Calculated properties

SrIrRhB2 [I-4m2] was studied in DFT (PBEsol), where its formation energy equals -0.54 eV per atom.
tetragonal Rb₂HfCl₄Br₂ [I4/mmm] was studied in hybrid DFT (HSE06) (remark: doubtful: it includes the strain energy of another functional's geometry), where its formation energy equals -2.04 eV per atom.
BaYAuTe3 [P21/m] was studied in DFT (PBEsol), where its formation energy equals -1.24 eV per atom.
Within revTPSS, tetragonal ScPdGaAl₄ [P4/mmm] is found to have a formation energy of -0.51 eV per atom.